surface reaction TiI4* + AlH3* → AlH3I* + TiI3* on the Al-terminated γ-TiAl(110) surface by harmonic transition-state theory on optB88-vdW//rev-vdW-DF2 (remark: the same calculation in rev-vdW-DF2 missed its lab check on barriers; a bond is so stretched that an adsorbate may be little more than its pieces; only an estimate, as no saddle converged; further bonds break past the saddle) -> log₁₀(k_−1/s⁻¹), reverse step, per site with θ = 1 for each reacting adsorbate, T = 300 °C -3.7